## Al-doped, O-deficient tetragonal HfO$_2$ (P42/nmc) with Al on 6.25% of cation sites and compensating vacancies on 1.56% of O sites, epitaxially strained to the (001) plane of the polar phase at 0% biaxial strain, in its own lowest-energy orientation, single Hf$_{30}$Al$_2$O$_{63}$ SQS
r²SCAN+rVV10 results
remark: the tetragonal cell is distorted, and is tetragonal only on average
cell volume normalized per cation site: 32.97 Å³
average in-plane normal stress, (σ$_1$ + σ$_2$)/2, tension positive: -0.2 GPa

## Sr-doped polar orthorhombic ZrO$_2$ (Pca2₁) with Sr on 6.25% of cation sites and charge-compensating vacancies on 3.12% of O sites, zero stress, single Zr$_{30}$Sr$_2$O$_{62}$ SQS, homogeneous polarization switching via Pbcm, O ions crossing the cation planes
r²SCAN+rVV10 results
volume per cation at the transition state: 33.81 Å³
calculated band-gap energy (at the transition state): 3.80 eV